At the PET-OMAD-S (machine-learned potential) level, TaTiMoP3 (R3, No. 146) shows a shear modulus (Hill average) of 117.4 GPa, a Young's modulus (Hill average) of 290.7 GPa, an elastic constant C11 of 264.1 GPa, an elastic constant C12 of 103.4 GPa, an elastic constant C13 of 145.0 GPa and an elastic constant C33 of 402.8 GPa.
According to r2SCAN+D3(BJ), CuAlSe2 (Pm) (at 0.5 GPa) has a lowest optical phonon at the zone centre (negative if imaginary) of 53.55 cm⁻¹.